| Compound | Symmetry | Case | Functional | Surface energy [J/m2] |
|---|---|---|---|---|
| AlGa2In2P5 | R3m, rhombohedral | (11-20) surface plane, 6.0 Å thick layer | PET-OMat-S+D3(BJ) (machine-learned potential) | 0.93 |